Computed values

At the HSE06 level, the monoclinic Ta2V2C3(001) surface (space group C2/m) (10.0 Å film) shows an E_vac − E_F of 3.6 eV.
According to GGA-PBEsol, the (100) surface of LiCe2O3H (space group Immm) (5.2 Å film) has an E_vac − E_F of 2.5 eV.
At the PBEsol+SOC level, a (0001) film of Al (about 14 Å thick, with Ti for the outermost Al) shows an E_vac − E_F of 4.5 eV.
At the r²SCAN+rVV10 level, the (11-20) surface of Hf3NbC2Si2 (space group P3m1) (8.0 Å film) shows an E_vac − E_F of 3.6 eV.
According to r²SCAN, a slab cut parallel to the (001) plane of Al5Se8 (about 10 Å thick, with S for the outermost Se) has an E_vac − E_F of 5.7 eV.
According to r²SCAN, the rhombohedral Ni3Ag3Sn2(11-20) surface (space group R-3m) (4.3 Å film) has an E_vac − E_F of 4.2 eV.
At the LDA level, the (110) surface of HfZrAg (space group P4/mmm) (4.5 Å film) shows an E_vac − E_F of 3.6 eV.
According to SCAN+rVV10, the cubic TiMo3(110) surface (space group Fm-3m) (11.0 Å film) has an E_vac − E_F of 4.6 eV.
According to rMS-RPBEl, the (100) surface of Sc3As2Se (space group Immm) (7.6 Å film) has an E_vac − E_F of 3.4 eV.
At the r²SCAN level, the monoclinic Al2Cu(010) surface (space group P2_1/m) (5.6 Å film) shows an E_vac − E_F of 4.3 eV.
At the PBEsol+D3(BJ) level, the hexagonal AgIn3(11-20) surface (space group P-6m2) (9.7 Å film) (remark: doubtful: the cells may differ in a second way, such as a distortion that only some of them made, so their differences needn't come from the stated change) shows an E_vac − E_F of 4.0 eV.
At the r²SCAN level, the (010) surface of Ti3CN2 (space group Cmcm) (12.7 Å film) shows an E_vac − E_F of 3.3 eV.
At the HISS level, the tetragonal Nb2MoGa2(101) surface (space group P4/mbm) (6.2 Å film) shows an E_vac − E_F of 3.9 eV.
At the r²SCAN level, the tetragonal LaTeSe2O(100) surface (space group P4/nmm) (8.2 Å film) shows an E_vac − E_F of 4.6 eV.
At the r²SCAN level, a slab cut parallel to the (100) plane of Fe2Co3Ni2 (about 8 Å thick (on the ordered crystal's own axes), with Ru for the outermost Fe) shows an E_vac − E_F of 4.2 eV.
At the r²SCAN+D3(BJ)-ATM level, the cubic LiBa2RuO6(110) surface (space group Fm-3m) (11.3 Å film) shows an E_vac − E_F of 5.1 eV.
According to HISS, a (10-11) film of Ta5Nb2Ni6 (about 8 Å thick (on the ordered crystal's own axes)) has an E_vac − E_F of 4.3 eV.
According to GGA-PBEsol, the orthorhombic Sc6Ru5Co(001) surface (space group Immm) (20.0 Å film) has an E_vac − E_F of 4.2 eV.
At the r²SCAN level, a slab cut parallel to the (100) plane of LuAu3 (about 7 Å thick, with Ag for the outermost Au) shows an E_vac − E_F of 4.2 eV.
At the optPBE-vdW level, the monoclinic Ca3Sc2HfAs6(010) surface (space group C2/m) (17.7 Å film) shows an E_vac − E_F of 4.4 eV.
At the HISS level, the (100) surface of YScAg4 (space group Cmmm) (7.6 Å film) shows an E_vac − E_F of 3.8 eV.
At the r²SCAN+D3(BJ) level, an isolated sheet of orthorhombic TaMoS2Se2 (space group Pmc2_1) (4 layers) (remark: doubtful) shows an E_vac − E_F of 5.9 eV.
According to HSE12s, a slab cut parallel to the (110) plane of NiFe (about 10 Å thick ({110} on the underlying cubic axes)) has an E_vac − E_F of 3.9 eV.
According to r²SCAN+D3(BJ), an isolated sheet of rhombohedral Ga2S2Te (space group R-3m) (2 layers) has an E_vac − E_F of 5.4 eV.